DFT results

## wurtzite CdSe (P63mc), Ti substituting for Cd, 25% Ti
AM05 results
net spin moment of the cell: 1.959 μB
largest spin moment on one atom: 1.556 μB

## MnO2 (#227), neutral F(i), 24 atoms per supercell
GAM results
remark: not the ground state
net spin moment of the cell: 25 μB
largest spin moment on one atom: 3.178 μB

## BaMnF4 (Cmc21), Cr substituting for Mn, 1 in 4
r2SCAN+rVV10 results
remark: not the ground state
net spin moment of the cell: 19 μB
largest spin moment on one atom: 4.399 μB

## Mg2GdAg (#139), Sn(Mg), site fraction 1/16
DFT (r2SCAN) results
net spin moment of the cell: 0.000 μB
largest spin moment on one atom: 7.450 μB

## Y2C3N6 (#12), Be(C) (site 2 of 2), site fraction 1/9
mBEEF results
remark: doubtful
net spin moment of the cell: 1.999 μB
largest spin moment on one atom: 0.694 μB

## Ti4CrC2N3 (#160), F(N) (site 1 of 3), site fraction 1/12
DFT (r2SCAN) results
remark: doubtful
net spin moment of the cell: 8.459 μB

## low cristobalite (SiO2), C(O), C doping level: 6.25%
DFT (PBEsol) results
net spin moment of the cell: 2 μB
largest spin moment on one atom: 1.003 μB

## Al3BP3As (#25), Se(As), site fraction 1/4
DFT (PBEsol) results
remark: doubtful
net spin moment of the cell: 0.333 μB
largest spin moment on one atom: 0.008 μB

## Li4NbFe3O12 (#3), neutral Va(Fe) (site 3 of 3), 40 atoms per supercell
DFT (PBEsol) results
remark: not the ground state
net spin moment of the cell: 10 μB
largest spin moment on one atom: 2.096 μB

## SrZnOTe (P21), In substituting for Zn, 1 in 8
DFT (PBEsol) results
remark: doubtful: the moment doesn't fit the electron count, so bands are partly filled on this k-mesh
net spin moment of the cell: 0.833 μB
largest spin moment on one atom: 0.112 μB

## t-HfO2, W(Hf), W doping level: 25%
DFT (r2SCAN) results
net spin moment of the cell: 2 μB
largest spin moment on one atom: 1.105 μB

## CsBaIrH6 (F-43m), Pd substituting for Ir, 1 in 8
DFT (r2SCAN) results
net spin moment of the cell: 1 μB
largest spin moment on one atom: 0.196 μB

## Sr2H2BrI (P4mm), Te substituting for Br, 1 in 4
TM results
net spin moment of the cell: 0.999 μB
largest spin moment on one atom: 0.380 μB

## ramsdellite TiO2, Ca(Ti), Ca doping level: 25%
PBEsol+U results
net spin moment of the cell: 2 μB
largest spin moment on one atom: 0.843 μB

## MgSb2F8, neutral Va(F) (site 1 of 3) in a sheet, 33 atoms per supercell
DFT (r2SCAN) results
net spin moment of the cell: 1 μB
largest spin moment on one atom: 0.166 μB

## FePd5Au2 (#139), Cr(Fe), site fraction 1/4
hybrid DFT (HSE06) results
remark: doubtful: the cells may be in different spin or electronic states, so their differences needn't come from the stated change
net spin moment of the cell: 0.689 μB

## BaPdS2 (#63), Sb(S), site fraction 1/16
TASK results
net spin moment of the cell: 0.999 μB
largest spin moment on one atom: 0.339 μB

## LiYW2O8 (#13), neutral W(Y), 48 atoms per supercell
AK13 results
net spin moment of the cell: 2.998 μB
largest spin moment on one atom: 2.258 μB

## Ba3SrTa2O9 (#176), neutral Va(Ba) (12-fold site), 30 atoms per supercell
optB88-vdW results
net spin moment of the cell: 1.996 μB
largest spin moment on one atom: 0.409 μB

## CsVS2O8 (#147), neutral Li(i), 36 atoms per supercell
EV93 results
net spin moment of the cell: 7 μB
largest spin moment on one atom: 2.166 μB

## KCr3S5 (#12), neutral Va(S) (site 4 of 5), 36 atoms per supercell
AM05 results
remark: not the ground state; doubtful: the moment doesn't fit the electron count, so bands are partly filled on this k-mesh
net spin moment of the cell: 37.88 μB
largest spin moment on one atom: 3.437 μB

## ScVO4 (Cmcm), Sn substituting for V, 1 in 6
r2SCAN+rVV10 results
net spin moment of the cell: 1 μB
largest spin moment on one atom: 0.369 μB

## La4Zr3O12 (R-3), N substituting for O (4-fold site), 1 in 24
r2SCAN+D3(BJ)-ATM results
net spin moment of the cell: 1 μB
largest spin moment on one atom: 0.704 μB

## Sc5InGaN7 (#160), Ti(Sc) (site 3 of 5), Ti doping level: 20%
r2SCAN0 results
remark: doubtful
net spin moment of the cell: 0.125 μB
largest spin moment on one atom: 0.099 μB